Simulation summary

trigonal Hg2SbI (P3m1, #156)
functional: SevenNet-0 (machine-learned potential)
formation energy: -0.1 eV per atom